DFT results

compound	space group	case	functional	remark	result
gas-phase reaction P(CF3)3 → P(CF3)2 + CF3	-	-	CCSD(T)//PBE0-D3(BJ)	-	bond dissociation enthalpy at 298 K 286.7 kJ/mol
SiHCl2(a) → SiCl2(a) + H(a) on the Si-terminated (110) face of Mo5Si3	-	-	RPBE//rev-vdW-DF2	not checked against measurements	reaction energy (each species adsorbed separately) -0.09 eV
amorphous oxide of Ga and Zn in the atomic ratio 1:2	-	O atom (bonded to 2 Ga and 1 Zn; 3.09 Å from the defect) at an O vacancy (charge 0; the missing O was bonded to 1 Ga and 2 Zn; nearest metals Zn at 1.4 Å, Ga at 1.5 Å, Zn at 2.2 Å, Ga at 3.2 Å and Ga at 3.5 Å)	DFT-r2SCAN	such values missed their lab check; a learned potential made the glass	quadrupole coupling C_Q of ¹⁷O 4.00 MHz; field-gradient asymmetry η 0.70
gaseous AlMe(hfac)	-	name: (hexafluoroacetylacetonato)(methyl)aluminium	ωB97M-V//ωB97X-D3(BJ)	not checked against measurements; a ground state's spin is unsure	adiabatic electron affinity 1.43 eV; anion vertical detachment energy 1.89 eV
clean (100)-oriented TiN surface	-	reaction Hf(NMe2)4 → C8H23HfN4* + H* (by C-H scission, on the surface's metal atoms; Hf(NMe2)4 = tetrakis(dimethylamido)hafnium) at a full inhibitor layer of butylphosphonic acid (bound by BuPO3H2 → PC4H10O3* + ½ H2; 5.6 per nm²), less one molecule per cell,, surface cell area 1.78 nm²	optB88-vdW//r2SCAN+rVV10	not checked against measurements; from a constrained structure, not a true saddle	transition-state energy (relative to the separated reactants) 2.99 eV; activation barrier (from the adsorbed state) 3.80 eV; shift of the transition-state energy by the inhibitor (inhibited less uninhibited surface, each at its best site) 4.76 eV
zinc-blende SiGe	F-43m	hydrogen–carbon complex (H(i)–C(Si)), an ordered alloy, charge 0, spin 1/2, about C3v symmetry, nucleus: Si with 4 Ge at 2.35 to 2.40 Å, 2.35 Å from the atom with the most spin, mean of 3 alike	PBEsol on HSE06 geometries	-	net spin on the atom (in its Voronoi cell) 0.024 electrons
clean (-111)-oriented monoclinic ZrO2 surface	-	Cl atom (bonded to Zr of the surface) of reacted HCl (split into Cl (on Zr) and H (on O)), θ = 0.75 nm⁻²	r2SCAN+rVV10	other products may be lower	bond length Cl-Zr (to the surface) 2.59 Å; height above the adsorbate-free surface's top heavy atom 0.9 Å
β-Si3N4	P63/m	Mg on Si's site next to a vacancy of N, charge -1, on the N site with 3 Si at 1.73 Å, atom: Mg with 3 N at 1.94 to 1.95 Å, part of the defect	PBEsol ΔSCF on r2SCAN geometries	such values missed their lab check, which had only other elements; the frozen core may make Mg's shifts 10 to 20% too large	core-level Mg 2p binding-energy shift (relative to Mg on Si's site at charge -2) 1.42 eV
hydroxylated wurtzite ZnO(0001), OH_br density = 5.6 nm⁻² (br = bridging)	-	reaction O-H* + Hf(NEtMe)4 → O-Hf(NEtMe)3* + HNEtMe (first ligand exchange), 1.08 nm² supercell	HSE06-D3(BJ)//r2SCAN+rVV10	r2SCAN+rVV10 missed its lab check on barriers; other bonds change too; the polar slab has an unscreened field	overall barrier (largest rise from any state to a later one, desorption included) 0.54 eV
elementary step CHCNC* → CHC* + CN* on IrAl(110) with mixed Al/Ir termination	-	-	optB88-vdW//rev-vdW-DF2	the same calculation in rev-vdW-DF2 missed its lab check	activation barrier from the adsorbed reactant 0.25 eV
the aqueous cleavage of the Si-H bond of Si(SiH3)(CH3)(OH)-H (a cluster model of silicon with carbon) by HF2⁻	-	3 further explicit waters, etchant at 1 mol/L, associative path	PBE0-D3(BJ)/SMD//B3LYP-D4	this method missed its lab check	Gibbs energy barrier at 25 °C (largest rise from the reactants or any minimum reached first) 63.3 kJ/mol; log10 of the Eyring rate per bond in s⁻¹ (25 °C, 1 mol/L of etchant) 1.7
interfacial Ru in the Rh(111)/Ti-TiN(111) coincidence interface (Ti-terminated TiN)	-	solute coverage 1 atom per 1.00 nm², 16:13 coincidence cell, 13.9° rotation, TiN strained -0.4% and -0.4%	DFT-PBEsol	the same calculation in r2SCAN missed its lab check; an idealized interface, with no sites tried inside the TiN; the conductor would break within itself first	Rice-Wang change in the work of separation per solute atom (negative if embrittling) (solute on the TiN fracture surface) 0.34 eV
cubic Y2O3	-	barium at the yttrium position (Ba(Y)), Wyckoff 8a site with 6 O neighbours, mean distance 2.28 Å, chemical potentials set to the elemental phases	rev-vdW-DF2 with HSE06 band edges	not converged with the cell's size; not checked against measurements	formation energy with Fermi level in mid gap 3.69 eV; most stable charge with Fermi level in mid gap -1 e
freestanding (101)-oriented tetragonal HfO2 (P42/nmc) thin film with a thickness of 6 cation layers	-	bare slab with 2 In replacing Hf in the second cation layer and 1 oxygen vacancy per 45 Å² in-plane cell, indices in the 3.6 × 3.6 × 5.2 Å basis	r2SCAN on r2SCAN+rVV10 geometries	not checked against measurements; the doped film is only metastable	solution energy (taking up bixbyite In2O3 and giving off monoclinic HfO2) 0.091 eV per In; change on doping in the vacuum-level step (face near the dopants minus far face) -0.92 eV
Pt	Fm-3m	Ta replacing Pt at the coherent twin interface with (111) twin plane	RPBE on r2SCAN geometries	not checked against measurements; the reference site may not be converged	segregation energy (on the site nearest the fault plane, negative if bound) -0.038 eV; segregation energy (on the lowest site near the fault, negative if bound) -0.046 eV
fluorine–potassium neutral-atom pair in isolation	-	lowest-lying electronic state obtained	scalar-relativistic r2SCAN	-	highest occupied orbital energy (1.5 Å apart) -4.76 eV; highest occupied orbital energy (1.6 Å apart) -5.17 eV; highest occupied orbital energy (1.8 Å apart) -5.44 eV